Simulation summary

DFT-r2SCAN predicts that hexagonal germanium nitride in P63/m, hexagonal (β-Si3N4 structure, uniaxial tensile stress along [2-1-10]) has a bond distance r_Ge–N (bond with the largest elongation, ε_tensile = 0%) of 1.849 Å, a bond distance r_Ge–N (bond with the largest elongation, ε_tensile = 1%) of 1.853 Å, a bond distance r_Ge–N (bond with the largest elongation, ε_tensile = 2.5%) of 1.861 Å, a bond distance r_Ge–N (bond with the largest elongation, ε_tensile = 5%) of 1.878 Å, a bond distance r_Ge–N (bond with the largest elongation, ε_tensile = 7.5%) of 1.900 Å and a bond distance r_Ge–N (bond with the largest elongation, ε_tensile = 10%) of 1.926 Å.